Calculated properties

Formula; Symmetry; Case; Method; Remark; Result
ZnMg2P2; No. 156; Mg vacancy, on the 1b lattice site, (x, y, z) = (1/3, 2/3, 0.36); r2SCAN with HSE06 band edges; further charges may be stable; "charge-state transition level (2+/2-) referenced to the VBM 0.09 eV; charge-state transition level (2+/2-) under the CBM 1.56 eV"
Si; -; P–Ni defect pair (P_Si–Ni_i); HSE06 hybrid DFT; shallow levels aren't counted; "maximum stable defect charge q 1 e; lowest stable charge state 0 e"
SmKP4O12; No. 15; (1 1 0) surface, O termination above Sm, from the bulk band edges; HSE06 hybrid DFT; 4f levels left out; E_vac − E_CBM 0.96 eV
Fe0.75Al0.25BO3; R-3c; random alloy; HSE06 hybrid DFT; -; computed electronic band gap 3.74 eV